Within optB88-vdW, Ta3Ru4Al (space group R-3m) is found to have a density of electronic states g(E) within roughly 0.2 eV on either side of the Fermi level of 0.798 states/eV per atom. FeCoPt6 (space group Fm-3m) was studied in hybrid DFT (HSE06), where its net magnetization equals 1.1 μB per atom. The (110) surface of CaSiN2 (space group I-42d) (3.7 Å film) was studied in PET-OMat-S (machine-learned potential), where its E_surf equals 1.4 J/m^2. A neutral Ne interstitial defect in La12AlSn3 (space group P4/mmm) (relative to the pure elements, supercell of 32 atoms) was studied in DFT (r2SCAN) (remark: doubtful), where its defect formation enthalpy ΔHf equals 2.8 eV. Hg substituting for Bi in Bi2Si3O9 (space group P63/m) (1 in 4) was studied in r2SCAN+D3(BJ)-ATM, where its total spin moment per cell equals 1 μB and its maximum local spin moment equals 0.149 μB. the (110) ZrV4Ru5 surface (space group P4/mmm) (6.3 Å thick film) was studied in DFT-PBEsol, where its work function Φ equals 4.6 eV. A substitutional Se impurity at the P site (next to 3 Hf and 3 Zr) in HfZr3Sb2P2 (space group P3m1) (substitution level 1/8) was studied in r2SCAN+SOC, where its density of electronic states g(E) within roughly 0.4 eV on either side of the Fermi level equals 0.273 states/eV per atom. Within DFT (r2SCAN), a substitutional Ni impurity at the Zn site in CaZn2Ga3 (space group P6/mmm) (substitution level 1/12) is found to have a ΔE_sub of -0.8 eV.